Computed values

When a F substitutional on O complexed with a Ge substitutional on La in hexagonal lanthanum oxide (P-3m1, #164) (charge -1, spin 1/2, on the O site with 4 La at a mean 2.39 Å, about C1 symmetry, nucleus: F with 3 La at 2.45 to 2.50 Å and 2 O at 2.79 to 2.80 Å, part of the defect, 3.21 Å from the atom with the most spin) is calculated with HSE06 (remark: this charge is never the stable one), the net unpaired spin inside the atomic Voronoi polyhedron is 0.006 electrons and the PAW-sphere p spin population of the atom is 0.001 electrons. We ran RPBE on r2SCAN geometries on Zr-for-Ti substitution in amorphous TiSi (arithmetic mean over sites) (remark: not checked against measurements; a learned potential made the glass) and found that its substitution energy relative to bulk Zr and bulk Ti is -0.12 eV. When the aqueous cleavage of the Si-O bond of Si(C2H5)(CH3)2-OSiH3 (a cluster model of a silylated oxide or low-k film) by acid hydrolysis with H3O⁺ (3 further explicit waters, etchant at 1 mol/L, direct path with no adduct) is calculated with ωB97M-V/C-PCM//B3LYP-D4 (remark: this method missed its lab check; the change with temperature is unreliable; probably too high, as the hydronium must stay beside the bond), the log10 of the Eyring rate constant per bond (s⁻¹) at 80 °C and 1 M etchant is -3.9 and the log10 of the Eyring rate constant per bond (s⁻¹) at 160 °C and 1 M etchant is -2.4. When an O atom (bonded to 2 In, 1 Ga and 1 Zn; 2.76 Å from the defect) at interstitial H (charge -1; as H on metal; nearest metals Zn at 1.7 Å, In at 1.8 Å, Zn at 2.8 Å, Ga at 3.1 Å and In at 3.2 Å) in amorphous 3:1:1 indium-gallium-zinc oxide is calculated with LAK on r2SCAN geometries (remark: such values missed their lab check; a learned potential made the glass; usually not the lowest form at this charge), the NQCC C_Q for ¹⁷O is 2.32 MHz. We ran HSE06 on a C substitutional on O in monoclinic zirconia (P2$_1$/c, #14) (at the O site with 3 Zr neighbors (average distance 2.09 Å), spin moment 1 μB in the +1 charge state and 0 μB in the 0 charge state, with the 0 charge state in a metastable structure) (remark: one charge is never the lowest (negative U); such energies were too low in their lab check) and found that its vertical optical emission energy, conduction band to defect, charge +1 before capture is 0.79 eV and its optical ionization energy (vertical) for electron detrapping from charge 0 is 2.87 eV. When a Li substitutional on Al complexed with a Sc substitutional on Al in aluminum nitride (charge -1, spin 1/2, about Cs symmetry, nucleus: N with 2 Al at 1.85 Å, 1 Sc at 2.05 Å and 1 Li at 2.29 Å, with the most spin) is calculated with PBEsol on HSE06 geometries, the isotropic part of the nitrogen-14 hyperfine tensor is 13.3 MHz, the ¹⁴N anisotropic hyperfine constant b (A∥ = a + 2b) is 23.1 MHz, the ¹⁴N NQCC is 4.11 MHz and the net unpaired spin inside the atomic Voronoi polyhedron is 0.506 electrons. When the gas-phase protolysis PtClI(CO)2 + HI → PtI2(CO)2 + HCl is calculated with transition-state theory with Eckart tunneling on PW6B95-D3(BJ)//ωB97X-D3(BJ) (remark: the same calculation in ωB97M-V missed its lab check on rates), the log10 k at 100 °C (high-pressure limit, k in cm³ molecule⁻¹ s⁻¹) is -19.8, the log10 k at 200 °C (high-pressure limit, k in cm³ molecule⁻¹ s⁻¹) is -18.6, the log10 k at 300 °C (high-pressure limit, k in cm³ molecule⁻¹ s⁻¹) is -17.7 and the log10 k at 400 °C (high-pressure limit, k in cm³ molecule⁻¹ s⁻¹) is -17.1. We ran PBEsol on an adsorbed iron cluster of 5 atoms on single-layer MoTe$_2$ (before reaction with the surface) (remark: the same calculation in r2SCAN+rVV10 missed its lab check; the flat form isn't level) and found that its energy of the heaped or upright form relative to the flat-lying form is -0.47 eV. When the reaction AsH* → As* + H* (decomposition of an adsorbed fragment; the group's H moves to a surface Si atom that is two bonds from its site) bridging the two atoms of one dimer (Si and Si) on otherwise clean Si$_{0.5}$Ge$_{0.5}$(001)-2×1 with its in-plane lattice constant fixed to that of Si (strain −2.0%) (2.36 nm² simulation cell) is calculated with r2SCAN+rVV10 (remark: this method missed its lab check on barriers; one random arrangement of the alloy), the E$_a$ is 0.58 eV and the barrier for the reverse reaction is 0.71 eV. When As_Ga defect in a free-standing GaSe monolayer is calculated with rev-vdW-DF2 (remark: a lower bound, as the guest's own compounds aren't counted; not checked against measurements), the neutral defect formation energy under Ga-rich conditions, with μ_As referenced to solid As is 2.20 eV and the neutral defect formation energy under Se-rich conditions, with μ_As referenced to solid As is 1.15 eV. When the reaction Ir(C2H4)2(Cp)* + O* → Ir(C2H4)2* + cyclo[CH(O)CHCHCHCH]* on Ir(100) is calculated with optB88-vdW//rev-vdW-DF2 (remark: the same calculation in rev-vdW-DF2 missed its lab check; the path may rise further; a lower minimum lies just before the saddle; only an estimate, as no saddle converged), the E$_a$ relative to separately adsorbed reactants is 0.29 eV. We ran HSE06 on Mg on Si's site next to interstitial Na in alpha-quartz SiO2 (P3221) (charge 0, spin 1/2, about C1 symmetry, nucleus: Na with 6 O at 2.19 to 2.46 Å, part of the defect, 2.46 Å from the atom with the most spin) and found that its ²³Na nuclear quadrupole coupling constant is -5.76 MHz, its η$_Q$ is 0.40 and its net unpaired spin inside the atomic Voronoi polyhedron is -0.003 electrons. We ran LAK on r2SCAN geometries on an In atom (bonded to 6 O; 2.97 Å from the defect) (the lower in coupling of 2 such) at interstitial H (charge -1; as a hydroxyl; nearest metals Zn at 2.4 Å, In at 2.5 Å, Zn at 2.7 Å, In at 2.8 Å and In at 3.0 Å) in amorphous 4:1:1 indium-gallium-zinc oxide (remark: such values missed their lab check, which had only other elements; a learned potential made the glass; it may ionize in a larger cell; metals trap two of the electrons, and in HSE06 such forms are almost never as stable as charge +1) and found that its ¹¹⁵In NQCC (C_Q) is -153 MHz. When an O atom (of a hydroxyl; neighbours In at 2.25 Å (which has 5 O), In at 2.29 Å (6 O), In at 2.32 Å (6 O); H at 0.971 Å; 0.97 Å from the defect) at interstitial H (charge +1; as a hydroxyl; nearest metals Zn at 2.4 Å, In at 2.6 Å, Zn at 2.8 Å, In at 2.9 Å and In at 2.9 Å) in amorphous oxide of In and Zn in the atomic ratio 2:1 is calculated with HSE06 on r2SCAN geometries (remark: such values missed their lab check; a learned potential made the glass), the NQCC C_Q for ¹⁷O is -5.85 MHz and the asymmetry parameter η of the electric field gradient tensor is 0.49. We ran r2SCAN with semicore states on a Zn atom (bonded to 4 O at 1.88 to 2.10 Å) in amorphous 1:4:1 indium-gallium-zinc oxide (non-defective cell, melt-quench realization 3) (remark: such values missed their lab check; a learned potential made the glass) and found that its ⁶⁷Zn quadrupolar coupling constant C_Q is 23.5 MHz. When an In substitutional complexed with a S substitutional in silicon (charge 0, spin 1/2, about C3v symmetry, nucleus: Si with 4 Si at 2.36 to 2.37 Å, 5.87 Å from the atom with the most spin, mean of 6 alike) is calculated with PBEsol on HSE06 geometries (remark: probably depends on the cell's size; the isotropic part lacks core polarization), the ²⁹Si Fermi contact term is -20.2 MHz and the anisotropic ²⁹Si hyperfine constant b (A∥ = a + 2b) is -0.46 MHz. We ran HSE06 on a Ca substitutional on Ga complexed with H at an interstitial site in gallium nitride (energetically preferred configuration in each charge state) (remark: not checked against measurements) and found that its algebraically smallest eigenvalue of P$_{ij}$, the elastic dipole tensor, in the 0 charge state (positive if the crystal expands) is 14.2 eV, its intermediate eigenvalue of the elastic dipole tensor in charge state 0 (positive for lattice expansion) is 16.5 eV and its maximum eigenvalue of the elastic dipole tensor P$_{ij}$ for q = 0 (positive = expansive) is 17.7 eV. We ran TASK on interstitial oxygen near the interface between amorphous HfO$_2$ and the underlying amorphous InGa$_3$Zn$_2$O$_8$ (0.7 Å from interface 1 in a-HfO$_2$, bonded to 2 O for q = +2 and to 2 Hf + 2 Zn for q = -2) (remark: one site in one model; shallow levels aren't counted; includes a wider rearrangement of the stack) and found that its stable charge state q at E$_F$ = E$_V$ (amorphous InGa$_3$Zn$_2$O$_8$) is 2 e and its stable charge state at the CBM of amorphous InGa$_3$Zn$_2$O$_8$ is -2 e. When a bilayer of GaSe-type Ga2SeTe (Te-Ga-Ga-Se from the bottom) on ZrSe2 in AbC CaaC stacking (stacking order: bottom → top, anions: uppercase, in-plane lattices: strained to match) is calculated with HSE06-D3(BJ) on r2SCAN+rVV10 geometries (remark: not checked against measurements), the Δφ (electrostatic potential in vacuum, above minus below) is -203.0 mV. We ran r2SCAN+rVV10//rev-vdW-DF2 on CH$_3$O adsorbed on Ru(0001) with a precoverage of 2.0 CH$_2$CHCHCH$_2$ nm⁻² (periodic surface cell of 1.02 square nanometres) (remark: the same calculation in rev-vdW-DF2 missed its lab check on clean surfaces) and found that its energy of formation from CH$_4$(g), H$_2$O(g) and H$_2$(g) is 0.59 eV and its ΔΔE_ads vs. clean surface (positive = weaker binding) is 0.27 eV. We ran HSE06 on Te on Ge's site in diamond-cubic Ge (Fd-3m) (in its lowest form at each charge) and found that its ΔE^f (q = +2, E$_F$ = E$_v$, hydrostatic, ΔV/V$_0$ = -1.5%) is 122 meV, its ΔE^f (q = +2, E$_F$ = E$_v$, hydrostatic, ΔV/V$_0$ = +1.5%) is -118 meV, its formation enthalpy change of the defect in charge state +2 with -2% equibiaxial strain in the (001) plane, Fermi energy at the valence-band edge is 408 meV, its formation enthalpy change of the defect in charge state +2 with +2% equibiaxial strain in the (001) plane, Fermi energy at the valence-band edge is 143 meV, its strain-induced shift in formation energy for charge state q = +2 with E$_F$ at the valence band maximum, uniaxial stress along [110], ε = -1% is 186 meV and its strain-induced shift in formation energy for charge state q = +2 with E$_F$ at the valence band maximum, uniaxial stress along [110], ε = +1% is 35 meV. We ran RPBE on r2SCAN geometries on the recoil ejection of Hf from the surface of reconstructed bare m-HfO$_2$ (001), with O swapped for 2 F at 0.9 nm⁻² (Hf given momentum along the outward surface normal, 5 Hf-O and 1 Hf-F bonds to the rest of the surface, Δz = 1.20 Å below the highest atom, 1.06 nm² cell, 0 K) (remark: not checked against measurements) and found that its unrelaxed binding energy of Hf (cost of removal as a neutral atom, all atoms fixed) is 22.57 eV. When the gas-phase abstraction Ru(CH2CHCH2)2(cod) + H → Ru(cyclo[CH2CH2CHCHCH2CHCHCH])(CH2CHCH2)2 + H2 (cod: 1,5-cyclooctadiene) is calculated with r2SCAN-D4//ωB97X-D3(BJ) (remark: the same calculation in ωB97M-V missed its lab check on activation energies), the Δ‡H at 298 K (doublet PES, referenced to separated reactants) is -17.2 kJ mol⁻¹. When an O atom (bonded to 3 In; 3.77 Å from the defect) at interstitial H (charge -1; as a hydroxyl; nearest metals In at 2.4 Å, In at 2.7 Å, In at 2.8 Å, Ga at 2.9 Å and In at 3.4 Å) in amorphous 10:1:1 indium-gallium-zinc oxide is calculated with r2SCAN (remark: such values missed their lab check; a learned potential made the glass; the structure isn't a minimum in HSE06; it may ionize in a larger cell; metals trap two of the electrons, and in HSE06 such forms are almost never as stable as charge +1; includes a lasting rearrangement of the glass), the NQCC C_Q for ¹⁷O is 4.16 MHz and the asymmetry parameter η of the electric field gradient tensor is 0.89. We ran r2SCAN on an O atom (bonded to 4 In; 2.80 Å from the defect) at an O vacancy holding two H (charge +2; as one H on metal and a hydroxyl; the missing O was bonded to 2 In and 2 Zn; nearest metals In at 2.1 Å, In at 2.2 Å, Zn at 2.6 Å, Zn at 3.1 Å and Zn at 3.2 Å) in amorphous 2:1:3 indium-gallium-zinc oxide (remark: not checked against measurements; a learned potential made the glass; without the cell's charged background, about 0.2 eV higher per unit of positive charge; with the core hole its sign may differ) and found that its initial-state O 1s binding energy relative to the average for oxygen in the defect-free film is 0.39 eV and its initial-state contribution to the O 1s binding energy shift, referenced to the same atom with no defect present is 0.23 eV. When iPr-amd adsorbed on Al-terminated Ni2Al3(10-11) (iPr-amd: N,N'-diisopropylacetamidinate) is calculated with rev-vdW-DF2, the net Bader charge of the adsorbate is -1.04 e, the ΔWF on adsorption, 1.93 nm² per adsorbate is -0.59 eV and the highest harmonic vibrational frequency of the adsorbate is 3127 cm⁻¹. When one triplet O2 molecule in borophosphosilicate glass with three B and two P to 14 Si (modelled as Si28B6P4O75) (at one cell's bottleneck, in a ring of 5 Si, 3 B, 2 P and 10 O atoms, centred 2.05 Å from the nearest atom of the undisturbed glass, closest contact O to B 2.48 Å) is calculated with r2SCAN on r2SCAN+rVV10 geometries (remark: not checked against measurements; the glass is a bond-switching model; the search can miss sites where the gas takes an electron or reacts), the permeation activation energy E$_P$ (maximum along the most favorable pathway through the glass, measured from the free gas) is 0.95 eV and the E$_{TS}$ − E$_{min}$ for diffusion (TS: highest point of the easiest path through the glass, min: lowest-energy site) is 1.02 eV. When the elementary step HCOOH* → HCO* + OH* over Mo(110) in the presence of 1.7 preadsorbed (CH$_3$)$_3$CN species per nm² (periodic surface cell of 1.75 square nanometres) is calculated with harmonic transition-state theory on optB88-vdW//rev-vdW-DF2 (remark: the same calculation in rev-vdW-DF2 missed its lab check on clean surfaces' barriers), the decadic logarithm of the forward rate coefficient in s⁻¹ at 200 °C is 10.9, the decadic logarithm of the forward rate coefficient in s⁻¹ at 300 °C is 11.4, the decadic logarithm of the forward rate coefficient in s⁻¹ at 400 °C is 11.7 and the log₁₀(k_−1/s⁻¹), reverse step, per site with θ = 1 for each reacting adsorbate, T = 300 °C is -2.7. We ran harmonic transition-state theory on r2SCAN+rVV10//rev-vdW-DF2 on the reaction Al(N(CH3)2)2(MeCp)* → Al(N(CH3)2)2* + (MeCp)* on Al-terminated D023-ZrAl3(110) (remark: the same calculation in rev-vdW-DF2 missed its lab check on barriers) and found that its decadic logarithm of the forward rate coefficient in s⁻¹ at 200 °C is 8.0, its decadic logarithm of the forward rate coefficient in s⁻¹ at 300 °C is 8.8, its decadic logarithm of the forward rate coefficient in s⁻¹ at 400 °C is 9.4, its log₁₀(k_−1/s⁻¹), reverse step, per site with θ = 1 for each reacting adsorbate, T = 300 °C is 5.1 and its log10 of the probability of reaction per surface impingement from the gas at 300 °C is 0.0. We ran r2SCAN with half a core hole on an O atom (neighbours Ga at 1.81 Å (which has 5 O), Zn at 1.92 Å (4 O), Zn at 1.93 Å (4 O); 3.36 Å from the defect) at an O vacancy (charge 0; the missing O was bonded to 2 In and 1 Ga; nearest metals Ga at 1.2 Å, In at 1.8 Å, In at 2.6 Å, Ga at 3.3 Å and Zn at 3.6 Å) in amorphous InGaZnO4 of low density (5.53 g/cm³) (1 eV broadening, energy scale calibrated to ZnO's measured peak) (remark: such values missed their lab check; a learned potential made the glass) and found that its oxygen K-edge XAS onset (0.25 Mb cross-section threshold) is 532.82 eV, its intensity-weighted mean energy of the O K-edge absorption (528–548 eV) is 539.03 eV and its O K-edge absorption peak energy (single peak) is 537.8 eV. When the reaction Ti(N(CH3)2)2Cl2* → Ti(N(CH3)2)2Cl* + Cl* on Si-terminated C54-TiSi2(111) precovered with 8.8 Cl per nm² (periodic surface cell of 1.36 square nanometres) is calculated with harmonic transition-state theory on optB88-vdW//rev-vdW-DF2 (remark: the same calculation in rev-vdW-DF2 missed its lab check on clean surfaces' barriers; the surface itself rearranges; the layer rearranges into a lower form than its reference; the barrier may be too high, as the path starts above the reactants' lowest state; the saddle has no imaginary mode on a rigid slab; counts from the reactant's rearranged layer; the top may be too high, as its layer is in a higher form than the reactant's; the search may have missed a lower arrangement of the layer; may include a further rebuilding of the surface; may be too fast, as any rise to the separated fragments isn't counted), the decadic logarithm of the forward rate coefficient in s⁻¹ at 200 °C is -9.2, the decadic logarithm of the forward rate coefficient in s⁻¹ at 300 °C is -5.8 and the decadic logarithm of the forward rate coefficient in s⁻¹ at 400 °C is -3.3. We ran LC-ωPBE-D3(BJ)/SMD//B3LYP-D4 on the aqueous cleavage of the Si-H bond of SiH-H on an edge of a ten-atom cage cut from silicon and capped with H, as on a (100) face (a cluster model of silicon) by water (helped by NH3) (associative pathway, 3 additional explicit waters, etchant concentration 1 mol/L) (remark: this method missed its lab check) and found that its Gibbs free energy of the reactant complex relative to the separated reactants at 25 °C is 25.1 kJ mol⁻¹, its ΔG‡(TS1) vs. separated reactants (Si–O formation + H transfer, 25 °C) is 77.0 kJ mol⁻¹, its free energy ΔG of the reaction intermediate referenced to infinitely separated reactants (adduct, 25 °C) is 65.1 kJ mol⁻¹, its ΔG(separated reactants → TS2) for Si–H bond cleavage with transfer of H at 25 °C is 91.1 kJ mol⁻¹ and its Gibbs energy ΔG of the post-reactive complex relative to the reactants at infinite separation (25 °C) is -24.6 kJ mol⁻¹.